At the SCAN level, orthorhombic Pt2GaBi (#59) (biaxial ε∥ = -1%, (001) plane) shows an average DOS within approximately ±0.2 eV of the Fermi level of 0.367 states/eV per atom.